Q: What does r2SCAN+rVV10 shifted to the HSE06 gap give for K5AuO2Se (P4/mmm)?
A: The theoretical absorption edge offset above E<sub>g</sub> is 0.53 eV, the optical absorption edge at 10 μm⁻¹ (direct transitions only) is 3.99 eV, the direct contribution to the absorption coefficient at 589 nm is 0.00 per μm and the ideal solar cell efficiency for a 0.5 μm thick absorber with direct absorption only is 2.7 %.

Q: What does r2SCAN+U+rVV10 shifted to the HSE06 gap give for MoF<sub>5</sub> (C2/c, #15)?
A: The theoretical absorption edge offset above E<sub>g</sub> is 0.15 eV, the optical absorption edge at 10 μm⁻¹ (direct transitions only) is 5.02 eV, the direct contribution to the absorption coefficient at 589 nm is 1.3 per μm and the ideal solar cell efficiency for a 0.5 μm thick absorber with direct absorption only is 11.4 %.

Task: estimate the r2SCAN+rVV10 shifted to the HSE06 gap result for Na<sub>2</sub>Pb<sub>3</sub>Te<sub>4</sub> (C2/m, #12).
Answer: theoretical absorption edge offset above E<sub>g</sub> 0.26 eV, optical absorption edge at 10 μm⁻¹ (direct transitions only) 2.38 eV, direct contribution to the absorption coefficient at 589 nm 3.2 per μm and ideal solar cell efficiency for a 0.5 μm thick absorber with direct absorption only 20.2 %

Q: What does r2SCAN+U shifted to the HSE06 gap give for LaZnFe<sub>2</sub>O<sub>6</sub> (Pm, #6)?
A: The theoretical absorption edge offset above E<sub>g</sub> is 0.32 eV, the optical absorption edge at 10 μm⁻¹ (direct transitions only) is 1.23 eV, the direct contribution to the absorption coefficient at 589 nm is 20 per μm and the ideal solar cell efficiency for a 0.5 μm thick absorber with direct absorption only is 21.8 %.